BeAt2O6 (space group P21) | r2SCAN | energy above the ground-state hull 82 meV atom⁻¹ | ρ 7.06 g/cm^3 | DFT+SOC formation energy -0.714 eV/atom
Eu2GeRuO8 (space group P1, No. 1) | HSE06 | calculated Eg (direct) 2.38 eV